First-principles data

* Ag₅BiTe₆ [#12]: PBEsol ΔHf -0.04 eV per atom
* Al₄BaPt₄, (101) slab, about 8 Å thick (on the ordered crystal's own axes): BEEF-vdW (remark: doubtful) D(E) averaged from about 0.2 eV below to about 0.2 eV above EF 0.416 states/eV per atom